With PBE, we obtain for Cs2NaAlSb2 in Ibam a V/N of 38.4 Å³/atom.
Calculations on LaCr₂SiN in Cmcm with r2SCAN yield a heat of formation of -0.76 eV/atom.
Experiment gives NiFe2O4 (cubic, Fd-3m) a formation enthalpy of -1077 kJ/mol. With r2SCAN, we obtain for NFO (NiFe₂O₄) in Pmma a heat of formation of -1.52 eV/atom.
With r2SCAN, we obtain for ScTiFe₂ in Fm-3m a highest magnetic moment on any atom of 2.44 Bohr magnetons, a magnetisation μ_0M of 0.40 T and an absolute spin polarisation at the Fermi level of 60 %.
Calculations on BaCuInSeS₂ in Cmcm with r2SCAN+rVV10 yield a computed energy gap of 0.48 eV.
Calculations on Pr₃BiTe₃ in R3c with PBE (remark: 4f moments left out) yield a net magnetization of 0.00 μ_B/atom.
Calculations on W₂MnRuP₄ in Pc with r2SCAN yield a net magnetization of 0.00 μ_B/atom.
With r2SCAN+D4, we obtain for chlorine(IV) oxide (ClO₂) in Pbca a heat of formation of 0.11 eV/atom.
With HSE06, we obtain for CsAg₂P in I4₁/amd a computed energy gap of 2.00 eV.
With r2SCAN+rVV10, we obtain for Na₃Ag₂Te₂I in R-3m a computed energy gap of 1.01 eV.
With r2SCAN+rVV10, we obtain for PbVO3 in I41md a density ρ of 7.85 g/cc, an E_compound − E_competing phases of 75 meV per atom, a crystal binding energy relative to isolated atoms of 5.43 eV/atom and a density of states at the Fermi level of 0.22 per eV per atom.
Calculations on Cs₃Au₂Sn₂ in P-42m with PBE yield a heat of formation of -0.30 eV/atom.
Calculations on GdYTi₃N₅ in R3m with r2SCAN yield a bulk modulus B_0 of 230 GPa.
Calculations on Ce2Ir5B2 in R-3m with PBE yield a heat of formation of -0.74 eV/atom.
With r2SCAN+U, we obtain for LiMnFeO4 in Cc a net magnetization of 0.29 μ_B/atom.
Calculations on magnesium metaphosphate (MgP₂O₆) in C2 with r2SCAN yield a computed energy gap of 6.18 eV.
With r2SCAN, we obtain for YMn₃FeB in P6/mmm a V/N of 14.4 Å³/atom.
With PBE, we obtain for SrPb in Cmcm a computed energy gap of 0.00 eV.
Calculations on BiCdO2F in P-1 with r2SCAN yield a heat of formation of -1.65 eV/atom.
Calculations on Y₃Co₂ in Pnnm with PBE yield a heat of formation of -0.17 eV/atom.
With r2SCAN, we obtain for MnCrO₂ in C2/c a V/N of 10.6 Å³/atom.
Calculations on NaFeCuAs2 in I-4m2 with r2SCAN yield a highest magnetic moment on any atom of 2.85 Bohr magnetons, a magnetisation μ_0M of 0.00 T, an absolute spin polarisation at the Fermi level of 0.0 % and an energy of the lowest non-ferromagnetic order relative to the ferromagnetic state of -193.2 meV per magnetic atom.
With r2SCAN, we obtain for Tl₂Cu₂ZrTe₄ in P4₂/mcm a density ρ of 6.94 g/cc and a crystal binding energy relative to isolated atoms of 3.48 eV/atom.
Experiment gives MgSnO3 (phase not stated) an optical gap of 3.38 eV (film, direct allowed, spray-deposited from 1:1 Mg:Sn solution, annealed at 500 C, Tauc plot). Calculations on LiNbO3-type magnesium metastannate with HSE06 yield a computed energy gap of 4.14 eV.